DFT results

hexagonal lanthanum(III) oxide, hafnium–vacancy defect pair (Hf_La–Va_La), charge -3, spin 1/2, about C1 symmetry, nucleus: La with 7 O at 2.39 to 2.74 Å, 3.88 Å from the atom with the most spin; HSE06 hybrid DFT (remark: not fully relaxed; probably depends on the cell's size; the isotropic part lacks core polarization); A_iso(¹³⁹La) 5.05 MHz; axial component T of the ¹³⁹La A-tensor (A∥ = a_iso + 2T) 7.51 MHz